DFT results

compound  system  theory  remark  oxygen K-edge photoabsorption cross section at peak 1 of 3 [Mb]  σ_abs at O K-edge peak 2 of 3 [Mb]  O K-edge XANES intensity at the top of peak 3 of 3 (as a cross section) [Mb]
amorphous indium gallium zinc oxide with an atomic ratio of In:Ga:Zn = 1:4:1  O atom (neighbours Ga at 1.84 Å (which has 4 O), Zn at 2.03 Å (4 O), In at 2.07 Å (5 O)), defect-free, quenched sample 6, 1 eV broadening, energy scale calibrated to ZnO's measured peak  r2SCAN with half a core hole  not checked against measurements; a learned potential made the glass  1.00  0.93  0.98
amorphous In-Zn oxide (In:Zn = 2:1)  O atom (neighbours Zn at 1.97 Å (which has 4 O), Zn at 2.00 Å (4 O), In at 2.16 Å (6 O), In at 2.41 Å (5 O)), defect-free, quenched sample 5, 1 eV broadening, energy scale calibrated to ZnO's measured peak  r2SCAN with half a core hole  not checked against measurements; a learned potential made the glass  0.76  1.16  0.42